Formula & Space group & Method & Result \\
\hline
monoclinic MgNa$_2$O$_4$Si & Pc & r2SCAN & number of electrons in occupied 3p states per Si atom 0.9; centroid of the occupied Si 3p PDOS (E$_{VBM}$ = 0) -3.31 eV; number of electrons in occupied 2p states per O atom 5.3; centroid of the occupied O 2p PDOS (E$_{VBM}$ = 0) -1.77 eV \\
Cu2CoGeSe4 & I-4 & r2SCAN & number of electrons in occupied 4p states per Ge atom 2.2; number of electrons in occupied 4p states per Se atom 4.7; centroid of the occupied Se 4p PDOS (E$_{VBM}$ = 0) -3.85 eV \\
β-calcium metasilicate & P$\bar{1}$ & r2SCAN & number of electrons in occupied 3p states per Si atom 0.9; centroid of the occupied Si 3p PDOS (E$_{VBM}$ = 0) -3.85 eV; number of electrons in occupied 2p states per O atom 5.2; centroid of the occupied O 2p PDOS (E$_{VBM}$ = 0) -2.09 eV \\
tetragonal Ni$_2$RuTa$_2$ & P4/mbm & r2SCAN & number of electrons in occupied 5d states per Ta atom 4.0; centroid of the occupied Ta 5d PDOS (E$_F$ = 0) -2.80 eV; number of electrons in occupied 3d states per Ni atom 8.7; centroid of the occupied Ni 3d PDOS (E$_F$ = 0) -2.70 eV; number of electrons in occupied 4d states per Ru atom 7.3; centroid of the occupied Ru 4d PDOS (E$_F$ = 0) -2.13 eV \\
monoclinic Br$_6$FrNb & C2/c & r2SCAN+rVV10 & number of electrons in occupied 4d states per Nb atom 3.6; number of electrons in occupied 4p states per Br atom 5.3; centroid of the occupied Br 4p PDOS (E$_{VBM}$ = 0) -1.51 eV \\
hexagonal Al$_3$Sb$_3$Y$_{10}$ & P$\bar{6}$2m & r2SCAN & number of electrons in occupied 5p states per Sb atom 3.8; centroid of the occupied Sb 5p PDOS (E$_F$ = 0) -3.13 eV \\
cubic CuGaNiTi & F$\bar{4}$3m & r2SCAN & number of electrons in occupied 3d states per Ti atom 3.0; centroid of the occupied Ti 3d PDOS (E$_F$ = 0) -2.22 eV; number of electrons in occupied 3d states per Ni atom 8.8; centroid of the occupied Ni 3d PDOS (E$_F$ = 0) -2.16 eV; number of electrons in occupied 3d states per Cu atom 9.7; centroid of the occupied Cu 3d PDOS (E$_F$ = 0) -3.70 eV \\
tetragonal CoCrV$_2$ & P4/mmm & r2SCAN & number of electrons in occupied 3d states per V atom 3.9; centroid of the occupied V 3d PDOS (E$_F$ = 0) -1.89 eV; number of electrons in occupied 3d states per Cr atom 5.2; centroid of the occupied Cr 3d PDOS (E$_F$ = 0) -1.81 eV; number of electrons in occupied 3d states per Co atom 7.8; centroid of the occupied Co 3d PDOS (E$_F$ = 0) -2.40 eV \\